With PBE, we obtain for TiMoS2 (P-3m1) a V/N of 15 Å3/atom.
Calculations on Ba2PbFeO6 (P4mm) with r²SCAN yield a V/N of 14 Å3/atom.
With r²SCAN+rVV10, we obtain for ordered Mg0.25Zn0.75Te (P-43m) a magnetization M of 0.0 Bohr magnetons per atom.
With r²SCAN, we obtain for Ca3Al (Fm-3m) a V/N of 31 Å3/atom.
With r²SCAN, we obtain for europium orthoniobate (P2/c) a formation enthalpy of -3.0 eV atom⁻¹.
Calculations on Ca3Pd4As4 (Pmmm) with r²SCAN yield a calculated density of 6.37 g/cc, an E_hull (compound itself excluded from the hull) of -6 meV per atom, a cohesive energy of 4.07 eV atom⁻¹ and a D(E_F) of 0.34 per eV per atom.
Calculations on Y3FeO6 (Amm2) (double counting: following, kelvin: 600) with PBEsol+DMFT at 600 K yield a magnetic-ion share of the DMFT DOS at the gap edge where that share is smaller (0 if gapless or if a wide band sets the gap) of 43 %.
Calculations on CsK(ClO4)2 (I-4m2) with HSE06 yield a magnetization M of 0.0 Bohr magnetons per atom.
Calculations on Mn2Rh2Pd2InSn (R-3m) with r²SCAN (remark: the magnetic order is undecided) yield a magnetization M of 0.0 Bohr magnetons per atom.
With r²SCAN+U, we obtain for La2CuTiO6 (P4/mmm) a formation enthalpy of -3.1 eV atom⁻¹.
With rev-vdW-DF2, we obtain for cubic cesium titanium iodide a reaction energy for release of solid iodine of 0.80 eV per I atom.
In experiments on XeO3 (solid, P212121), the formation enthalpy is 402 kJ/mol (298 K). With r²SCAN+D4, we obtain for xenon trioxide (Pnma) a formation enthalpy of 1.0 eV atom⁻¹.